crystal & case & theory & remark & result \\
\hline
ZnO(101̄0) (wurtzite), bare then modified, O ⟶ 2 Cl at 1.5 nm⁻² & recoil ejection of ZnCl from the surface, Zn at z_top − 2.85 Å (z_top = highest atom), ZnCl kicked as one unit along the outward normal with its shared ligands, bonded to the surface via 2 Zn-O, 1 Zn-Cl and 2 Cl-Zn, A = 1.34 nm², T = 0 K, 6.541 eV recoil, single trajectory & r2SCAN molecular dynamics & - & ejection angle from the surface normal as the ZnCl₂ clears the surface 35 °; in-plane translational energy of ZnCl₂ on leaving the surface 0.18 eV; E_kin (rot. + vib.) of the outgoing ZnCl₂ as it escapes the surface 0.39 eV; slab kinetic energy as ZnCl₂ clears the surface 1.34 eV; max. displacement in the slab as the ZnCl₂ group gets clear 0.72 angstrom \\
clean Si(100)-p(2×2) buckled-dimer surface after addition of 13.5 Cl atoms per nm² & recoil ejection of SiCl3 from the surface, SiCl₃ with 1 Si-Si bond to the surface given 3.445 eV of translational energy straight out along the normal, its Si starting 1.88 Å under the highest atom, single run in a 1.18 nm² cell at 0 K & r2SCAN molecular dynamics & may be off, as the trajectory didn't conserve energy well & ejection angle from the surface normal as the Si₂Cl₅ clears the surface 14 °; in-plane translational energy of Si₂Cl₅ on leaving the surface 0.01 eV; E_kin (rot. + vib.) of the outgoing Si₂Cl₅ as it escapes the surface 0.23 eV; slab kinetic energy as Si₂Cl₅ clears the surface 0.26 eV; max. displacement in the slab as the Si₂Cl₅ group gets clear 1.47 angstrom \\
initially bare Al(111), then modified (added Br: 3.6 per nm²) & recoil ejection of Br from the surface, kick along the outward normal to the Br atom, which has 1 Br-Al bond to the surface and is outermost, 0.83 nm² cell at 0 K, one trajectory after a recoil of 3.5 eV & r2SCAN molecular dynamics & - & ejection angle from the surface normal as the BrAl clears the surface 5 °; in-plane translational energy of BrAl on leaving the surface 0.00 eV; E_kin (rot. + vib.) of the outgoing BrAl as it escapes the surface 0.75 eV; slab kinetic energy as BrAl clears the surface 0.13 eV; max. displacement in the slab as the BrAl group gets clear 0.22 angstrom \\
(100) surface of TiN, initially bare, where 1.4 N per nm² are each replaced by 3 Cl & recoil ejection of TiCl from the surface, outward-normal kick to the whole TiCl group incl. shared ligands, 4 Ti-N and 3 Cl-Ti bonds to the surface, Ti 2.53 Å below the highest atom, 0.71 nm² cell, 0 K, one trajectory, 9.946 eV recoil & r2SCAN molecular dynamics & - & ejection angle from the surface normal as the TiCl₃ clears the surface 40 °; in-plane translational energy of TiCl₃ on leaving the surface 0.35 eV; E_kin (rot. + vib.) of the outgoing TiCl₃ as it escapes the surface 2.27 eV; slab kinetic energy as TiCl₃ clears the surface 0.46 eV; max. displacement in the slab as the TiCl₃ group gets clear 0.27 angstrom \\
aminated monoclinic HfO2(001), with 3.8 bridging NH2 and 3.8 bridging OH per nm², then modified (added HF: 0.9 per nm²) & recoil ejection of Hf(NH3) from the surface, kick along the outward normal to the group Hf(NH3) as a whole, which has 5 Hf-O and 1 Hf-F bonds to the surface and whose Hf lies 2.72 Å below the highest atom, 1.06 nm² cell at 0 K, one trajectory after a recoil of 19.27 eV & r2SCAN molecular dynamics & may be off, as the trajectory didn't conserve energy well & ejection angle from the surface normal as the HfFO(OH) clears the surface 42 °; in-plane translational energy of HfFO(OH) on leaving the surface 0.78 eV; E_kin (rot. + vib.) of the outgoing HfFO(OH) as it escapes the surface 0.74 eV; slab kinetic energy as HfFO(OH) clears the surface 5.69 eV; max. displacement in the slab as the HfFO(OH) group gets clear 3.04 angstrom \\
reconstructed a-InGaZnO₄ surface with OH, further modified with 5.2 HF per nm² & recoil ejection of ZnF from the surface, Zn at z_top − 3.80 Å (z_top = highest atom), ZnF kicked as one unit along the outward normal with its shared ligands, bonded to the surface via 3 Zn-O, 1 Zn-F and 1 F-Zn, A = 1.16 nm², T = 0 K, 10.98 eV recoil, single trajectory & r2SCAN molecular dynamics & may be off, as the trajectory didn't conserve energy well; a learned potential made the glass & ejection angle from the surface normal as the ZnF₂(OH₂) clears the surface 50 °; in-plane translational energy of ZnF₂(OH₂) on leaving the surface 0.43 eV; E_kin (rot. + vib.) of the outgoing ZnF₂(OH₂) as it escapes the surface 1.02 eV; slab kinetic energy as ZnF₂(OH₂) clears the surface 2.33 eV; max. displacement in the slab as the ZnF₂(OH₂) group gets clear 3.99 angstrom \\